Simulation summary

ullmannite-type IrSbSe, (100) surface by r2SCAN+rVV10 → IP 5.13 eV
cubic AgCsTe (space group No. 198) by r²SCAN → energy relative to the most stable decomposition products 29 meV per atom
triclinic TiCoNaO₄ (space group No. 2) by r²SCAN → formation energy from the elements -2.33 eV/atom
MgPt2Al (space group Fm-3m), (211) surface by r²SCAN → specific surface energy 1.43 J m⁻²